DFT results

RbNaTeCl₆ (space group P312) was studied in HSE, where its calculated minimum direct band gap equals 3.981 eV.

LaAl₂Si₂ (space group P-3m1) (+1% biaxial strain parallel to (0001)) was studied in r²SCAN (remark: without LO-TO splitting), where its maximum zone-center phonon frequency (no LO-TO splitting) equals 355 cm^-1.

WHfTiO6 (space group P312) was studied in PBEsol+SOC, where its mean density of states in a window of roughly ±0.2 eV centred on E_F equals 0.441 states/eV per atom, its max. atomic spin moment m_s equals 0.818 μB and its maximum on-site orbital magnetic moment (absolute value) equals 0.261 μB.

TiW (space group P2₁/m) was studied in HSE, where its calculated VBM–CBM gap equals 0.00 eV.

Within rVV10, TiBr2Cl (space group P1) (remark: without LO-TO splitting) is found to have a maximum zone-center phonon frequency (no LO-TO splitting) of 322 cm^-1.

LaHfNi (space group P4/nmm) was studied in GGA-PBEsol, where its mean atomic volume equals 22.0 Å³ per atom.

Within LDA, RuCu3 (space group P-6m2) (remark: doubtful) is found to have a ⟨v_F⟩ of 4.584 10⁵ m/s.

Hf₂TiGeC₄ (space group P3m1) was studied in HSE, where its calculated minimum direct band gap equals 1.875 eV and its hole conductivity effective mass (directional harmonic mean) equals 1.242 m_e.

Within HSE, Cu₂AlInSeSTe₂ (space group P1) is found to have an electron effective mass of 0.16 m_e.

Within r2SCAN+rVV10, HfZrPtSe₆ (space group P3m1) (+1% biaxial strain parallel to (0001), zero out-of-plane strain) is found to have a calculated minimum direct band gap of 1.006 eV.

Within GGA-PBEsol, TaCr2 (space group Fd-3m) (remark: without LO-TO splitting) is found to have a maximum zone-center phonon frequency (no LO-TO splitting) of 424 cm^-1.

Within GGA-PBEsol, Zr₂InSn (space group P4/mmm) is found to have a stiffness matrix element C13 of 81.80 GPa, a stiffness matrix element C33 of 156.5 GPa, a stiffness matrix element C44 of 66.45 GPa, a direction-averaged ω_p of 4.916 eV, an ω_p (basal plane) of 5.402 eV and a (ρλ)_avg over directions of 12.66 10⁻¹⁶ Ω m².